DFT results

With r2SCAN, we obtain for CsMgPdF₅ (space group Imma) a density ρ of 4.62 g/cc, an E_hull (compound itself excluded from the hull) of 7 meV per atom and an E_coh of 4.13 eV atom⁻¹. With r2SCAN, we obtain for U₂O₅ (space group P6₃/mmc) a density ρ of 11.02 g/cc, an E_hull (compound itself excluded from the hull) of 108 meV per atom, an E_coh of 7.01 eV atom⁻¹ and an electronic density of states at the Fermi level N(EF) of 0.34 per eV per atom. Measurements on U2O5 (orthorhombic, Pnma) find a density of 8.35 g/cm³ (X-ray).